DFT results

revPBE run on orthorhombic ZnSiN2 finished: calculated Eg = 3.1 eV